formula	system	method	remark	Fermi level above the amorphous InGaZnO4 VBM at which charge states +5 and +4 have equal formation energy [eV]
N-decorated O vacancy near the interface of amorphous SiO2 on amorphous InGaZnO4 (interface model 2)	a-InGaZnO4 side of interface 1, d = 1.2 Å	HSE06	one site in one model; the defect moves or rebonds away from this site; includes a wider rearrangement of the stack; an unsure charge correction; its depth differs with its charge; this method missed its lab check	1.48